Calculated properties

compound; case; functional; remark; smallest r(Cl–Ir) to a substrate atom [Å]; length of the longest bond from chlorine to surface iridium [Å]; height relative to the topmost heavy atom of the surface before adsorption [Å]
Ir(111), with a quarter layer of O in fcc hollows (2×2); Cl atom (bonded to 2 Ir of the surface) of reacted SiMe2Cl2 (split into C2H6ClSi (on Ir and O) and Cl (on Ir)), coverage 0.98 per nm²; r2SCAN+rVV10; other products may be lower; 2.44; 2.45; 0.8